Computed values

With r2SCAN+U, we obtain for monoclinic RuNiBaO$_{6}$ in C2 an energy above hull of 85 meV/atom and a density of 5.13 g/cm³.

With r2SCAN+rVV10, we obtain for Ce3Pt3Bi4 in I-43d (at 300 K) a frequency below which heat is carried (50%) of 27 cm-1 and a frequency below which heat is carried (90%) of 54 cm-1.